N substituting for O near the a-Al2O3/a-InGaZnO4 interface, at a depth of 6.5 Å in amorphous InGaZnO4 from interface 1 by TASK (remark: one site in one model; includes a wider rearrangement of the stack; an unsure charge correction; its depth differs with its charge; the same calculation in HSE06 missed its lab check) -> defect level (+5/+3) above EV of a-InGaZnO4 1.07 eV, defect level (+5/+2) above EV of a-InGaZnO4 1.24 eV